{"formula": "Al3 As1 Sb2", "sg": "Pmm2", "case": "same cell size and shape as Ga₃AsSb₂", "xc": "r2SCAN", "mean distance to the nearest neighbour [Å]": 2.547, "mean distance from the Al site to its 4 nearest neighbours [Å]": 2.591}
{"formula": "W2RuPt", "sg": "P4/mmm", "xc": "r2SCAN", "remark": "without LO-TO splitting", "highest zone-center phonon [cm⁻¹]": 215}
{"formula": "SrCuO6I", "sg": "P312", "case": "-0.75% uniaxial strain along [1-100]", "xc": "HSE06", "lattice constant a [Å]": 5.079, "lattice constant c [Å]": 5.421, "density [g/cm³]": 5.103, "mean distance to the nearest neighbour [Å]": 1.954, "shortest distance from Sr to its first shell of neighbours [Å]": 2.526, "longest distance from Sr to its first shell of neighbours [Å]": 2.528}
{"formula": "Sc3 Si1", "sg": "Pm3̄m", "case": "same cell size and shape as Sc₃Ga", "xc": "r2SCAN", "density of states within about 0.2 eV of the Fermi level [states/eV per atom]": 1.837, "mean Fermi velocity [10⁵ m/s]": 2.163, "Drude plasma energy (mean over directions) [eV]": 4.002, "resistivity times mean free path, ρλ (mean over directions) [10⁻¹⁶ Ω m²]": 8.969}
{"formula": "ordered Cd₀.₂₅Hg₀.₂₅Zn₀.₅Te", "sg": "P4̄m2", "xc": "r2SCAN", "lowest optical phonon at the zone centre (negative if imaginary) [cm⁻¹]": 26.07}
{"formula": "Mg1 N2 Ti3", "sg": "P6₃/mmc", "xc": "PBEsol", "density of states within about 0.4 eV of the Fermi level [states/eV per atom]": 0.529, "shear modulus (Hill average) [GPa]": 95.58, "Young's modulus (Hill average) [GPa]": 233.1, "elastic constant C11 [GPa]": 314.3, "elastic constant C12 [GPa]": 56.73, "elastic constant C13 [GPa]": 70.73}
{"formula": "MgZn5S4Se2", "sg": "P3m1", "case": "-2% biaxial strain in the (0001) plane", "xc": "r2SCAN", "strain normal to the (0001) plane [%]": 1.243}
{"formula": "Sn4PbSi3", "sg": "R3m", "case": "on the lattice of Sn4GeSi3", "xc": "PET-OMat-S (machine-learned potential)", "remark": "without LO-TO splitting", "highest zone-center phonon [cm⁻¹]": 450}
{"formula": "Cd1 Cu2 Ge1 S2 Te2", "sg": "Fmm2", "xc": "PBEsol", "shear modulus (Hill average) [GPa]": 23.13, "Young's modulus (Hill average) [GPa]": 61.84, "Poisson's ratio (Hill average)": 0.337, "longitudinal speed of sound in a polycrystal [km/s]": 4.095, "transverse speed of sound in a polycrystal [km/s]": 2.030, "elastic Debye temperature [K]": 237.3}
{"formula": "Ge1 Si1 W1", "sg": "Cmmm", "xc": "rev-vdW-DF2", "density of states within about 0.2 eV of the Fermi level [states/eV per atom]": 0.205}
{"formula": "Hf1 P1 V1", "sg": "P6̄2m", "xc": "PBEsol", "volume [Å³ per atom]": 15}
{"formula": "Cl6 Cs1 Li1 Te1", "sg": "P312", "xc": "r2SCAN+D4", "remark": "without LO-TO splitting", "highest zone-center phonon [cm⁻¹]": 306}
{"formula": "Ge2Si3C2", "sg": "R3m", "case": "at 2 GPa", "xc": "r2SCAN", "lowest optical phonon at the zone centre (negative if imaginary) [cm⁻¹]": 56.38}
{"formula": "Ag1 Cu1 Mg1 Sc1", "sg": "F4̄3m", "xc": "PBEsol", "volume [Å³ per atom]": 17}
{"formula": "Hf1 Mo1 V4", "sg": "F4̄3m", "xc": "PBEsol", "density of states within about 0.2 eV of the Fermi level [states/eV per atom]": 1.562, "shear modulus (Hill average) [GPa]": 29.78, "Young's modulus (Hill average) [GPa]": 84.97, "elastic constant C11 [GPa]": 227.0, "elastic constant C12 [GPa]": 177.1, "elastic constant C44 [GPa]": 33.51}
{"formula": "Al2 Ga1 In3 P6", "sg": "C2/m", "xc": "TASK", "density of states within about 0.4 eV of the Fermi level [states/eV per atom]": 0.366}